Simulation summary

Crystal  Case  Functional  Remark  Quadrupole coupling C_Q of ¹⁷O [MHz]
amorphous InGaZnO4 (cooled at 270 K/ps)  O atom (bonded to 2 In, 1 Ga and 1 Zn; to 1 In, 1 Ga and 1 Zn without the defect; 3.55 Å from the defect) at an O vacancy holding one H (charge +1; as H on metal; the missing O was bonded to 2 In and 2 Zn; nearest metals In at 1.9 Å, In at 2.4 Å, Zn at 2.8 Å, Zn at 2.8 Å and Zn at 3.0 Å)  LAK on r2SCAN geometries  such values missed their lab check; a learned potential made the glass  1.85